Calculated properties

[transition-state theory on ωB97M-V//r²SCAN+rVV10] methyl-terminated amorphous SiO₂ with residual OH (2.8 Si-CH₃ and 1.4 OH per nm²), a model of SiOCH, reaction FC6H4NH2 → C6H5FN* + H* (by N-H scission, opening one of the surface's Si-O bonds), 1.45 nm² periodic slab, gas held at 10 Pa (remark: r2SCAN+rVV10 missed its lab check on sticking probabilities; one patch of a glass that a learned potential made; the product can fall back, so it assumes a further step that takes 1 s; the slab may have a lower form): log10 of the net rate per site in s⁻¹ at 150 °C, ignoring competing reactions = -7.6, log10 of the net rate per site in s⁻¹ at 250 °C, ignoring competing reactions = -8.6, log10 of the net rate per site in s⁻¹ at 350 °C, ignoring competing reactions = -9.4, log10 of the net rate per site in s⁻¹ at 450 °C, ignoring competing reactions = -10.0
[r²SCAN] AlIr in Pm3̄m, #221, interstitial Cl atom, most stable position, Cl coordination: 2 Al + 2 Ir, Cl source: Cl₂(g) (remark: not checked against measurements; the real crystal is probably full of vacancies, unlike this ideal one; the small cell strains the interstitial, raising its energy): solution energy without ZPE correction = 8.53 eV, solution energy E_sol including zero-point energy = 8.60 eV
[rev-vdW-DF2] MoOI/MoSi₂(101̄1) (hexagonal phase, Si termination) (remark: this method missed its lab check on binding energies): ΔG of adsorption at 200 °C and a pressure of 10 Pa, harmonic adsorbate model = -4.16 eV, ΔG of adsorption at 300 °C and a pressure of 10 Pa, harmonic adsorbate model = -3.85 eV, ΔG of adsorption at 400 °C and a pressure of 10 Pa, harmonic adsorbate model = -3.54 eV
[r²SCAN] polar o-Hf₀.₅Zr₀.₅O₂ with 3.12% of the cations replaced by Co and 1.56% of the O sites left vacant as compensation, zero stress, single Zr₁₆Hf₁₅CoO₆₃ SQS, homogeneous polarization switching via the tetragonal phase (remark: not checked against measurements): ΔE_sw (switching barrier) = 48.5 meV per formula unit, energy difference between the reversed and initial states at fixed dopant positions = 10.6 meV per formula unit, ferroelectric polarization P_s along c, half of the total reversal 2P_s = 47.8 μC/cm2
[ωB97M-V//ωB97X-D3(BJ)] gaseous In(PH3)⁻, anion of: (phosphine)indium: spin multiplicity of the ground state = 3
[scalar-relativistic CCSD(T)] an isolated pair of neutral Si and Sr atoms, lowest electronic state found, head-on collision, by centre-of-mass energy (remark: not checked against measurements): closest-approach distance at 1 eV = 2.243 angstrom, closest-approach distance at 3 eV = 1.987 angstrom, closest-approach distance at 10 eV = 1.637 angstrom, closest-approach distance at 30 eV = 1.343 angstrom, closest-approach distance at 100 eV = 1.038 angstrom, closest-approach distance at 300 eV = 0.750 angstrom
[r²SCAN-D4/SMD//B3LYP-D4] aqueous-phase reaction between HF₂⁻ and SiH₂(OH)–OSiH₃ (hydrogen silsesquioxane cluster model) that breaks the Si–O bond, 3 additional explicit water molecules, 1 M etchant, associative mechanism (remark: this method missed its lab check; no saddle was found, so a constrained structure stands in for it): ΔG(TS2, Si–O cleavage + H transfer) vs. separated reactants at 25 °C = 35.3 kJ/mol
[HSE06 on r²SCAN geometries] amorphous InGaZnO_x (In/Ga/Zn molar ratio 3/1/2), Zn atom (bonded to 5 O; 3.52 Å from the defect) at interstitial H (charge -1; as H on metal; nearest metals Ga at 1.6 Å, Zn at 2.1 Å, In at 3.1 Å, Zn at 3.2 Å and In at 3.3 Å) (remark: such values missed their lab check; a learned potential made the glass; usually not the lowest form at this charge; includes a lasting rearrangement of the glass): ⁶⁷Zn NQCC (C_Q) = -24.1 MHz